Computed values

Task: estimate the r2SCAN+rVV10 shifted to the HSE06 gap result for C22H24N2NiO8 [P-1].
Answer: calculated energy difference ΔE (absorption onset minus band gap) 0.12 eV

Q: What does r2SCAN+rVV10 and r2SCAN give for SrYCuTe2Se [Cmcm]?
A: The m* (hole polaron) is 0.60 m_0.

Q: What does r2SCAN give for recoil-free γ-ray resonance absorption by iridium-193 in Y2IrZnC [P4/mmm]?
A: The electric quadrupole splitting at the iridium nucleus is -9.37 mm/s, the electric field gradient V_zz at Ir is -60.7 ×10²¹ V/m² and the Ir quadrupolar asymmetry parameter η_Q is 0.00.

Q: What does r2SCAN + SOC give for holes in Bi2TeI [R-3m] (remark: The undoped crystal's own electrons and holes change the coefficient by 10 μV/K or more up to 10²⁰ per cm³ at 300 K, up to 10²⁰ at 600 K and up to 10²¹ at 900 K, and the second set's often at heavier doping and lower temperature too. Those values, of which some even have their sign reversed, hang on the overlap, and on giving electrons and holes the same relaxation time. r2SCAN can close a real gap. HSE06 gives these bands no gap)?
A: The thermoelectric power at 900 K and a carrier density of 1e+18 cm⁻³ is -3 μV/K and the thermoelectric power at 900 K and a carrier density of 1e+19 cm⁻³ is -2 μV/K.

Q: What does r2SCAN + SOC give for Ni14PdPt [Amm2]?
A: The m_orb(Pd) for M ∥ c is 0.012 μB, the m_orb(Pt) for M ∥ c is 0.079 μB, the local orbital moment on Pd for spin quantisation along the a axis is 0.012 μB and the local orbital moment on Pt for spin quantisation along the a axis is 0.071 μB.

In experiments on MgTi2O5 (Cmcm), the band gap is 3.4 eV (pseudobrookite).
Q: What does G₀W₀@r2SCAN give for karrooite (MgTi2O5) (r2SCAN-optimized structure)?
A: The calculated band gap is 4.72 eV.

Q: What does r2SCAN give for Ni21B6Sb2 [Fm-3m]?
A: The ħω of the lowest plasmon is 18.08 eV.

Task: estimate the r2SCAN result for LaRhSn5 [P4/mmm].
Answer: elastic stiffness C44 12.6 GPa

Task: estimate the r2SCAN+rVV10 result for CdGa4Sb4Se [R3m].
Answer: lattice vibrational free energy at 200 K -4 meV atom⁻¹

Q: What does r2SCAN + SOC give for ε-InSe (remark: The undoped crystal's own electrons and holes change the coefficient by 10 μV/K or more up to 10¹⁸ per cm³ at 900 K, and the second set's often at heavier doping and lower temperature too. Those values hang on the gap, and on giving electrons and holes the same relaxation time. r2SCAN usually makes a gap too narrow. HSE06 gives these bands a gap of 1.13 eV)?
A: The Seebeck tensor component S_cc at 900 K without doping is -8 μV/K.

Q: What does r2SCAN+rVV10 give for C10H8AuCl2N3O3 [C2/c]?
A: The electric field gradient V_zz at Au is -5.59 ×10²¹ V/m², the Au quadrupolar asymmetry parameter η_Q is 0.93, the Au quadrupolar coupling constant C_Q (absolute value) is 73.9 MHz and the max. NQR freq. (Au) is 42.0 MHz.

Q: What does r2SCAN give for recoil-free γ-ray resonance absorption by iridium-193 in ZrCoIrAl [F-43m]?
A: The electric quadrupole splitting at the iridium nucleus is -0.13 mm/s, the electric field gradient V_zz at Ir is -0.86 ×10²¹ V/m² and the Ir quadrupolar asymmetry parameter η_Q is 0.00.

Q: What does r2SCAN give for NiRhP [P4/nmm]?
A: The lowest bare plasma energy over all polarisations is 3.07 eV, the ħω of the lowest plasmon is 22.15 eV and the bandwidth of hyperbolic dispersion is 0.00 eV.

Q: What does r2SCAN with HSE06 band edges give for the Ta_{W} defect in WO3 [P-42_1m] (Δμ at the growth limit of lowest defect ΔH_f) (remark: The perfect crystal gains by a distortion that a defect or a carrier set off in another calculation, so it is probably unstable at 0 K, and these numbers are for the undistorted form)?
A: The defect formation energy at the valence band maximum (q = -1) is 2.38 eV.

Task: estimate the r2SCAN + SOC result for Ni5Ir2Ga [Fmmm].
Answer: m_orb(Ir) for M ∥ c 0.110 μB, m_orb(Ga) for M ∥ c 0.002 μB, Ir orbital moment for magnetization along the b axis 0.091 μB and Ga orbital moment for magnetization along the b axis -0.004 μB

Task: estimate the HSE06 + SOC result for Ba4BiSbO [I4mm].
Answer: intrinsic a-axis conductivity normalised by the relaxation time τ at 300 K 1.9e-06 ×10¹⁸ per Ω m s and ratio of c-axis electrical conductivity to relaxation time at 300 K without doping 2.7e-07 ×10¹⁸ per Ω m s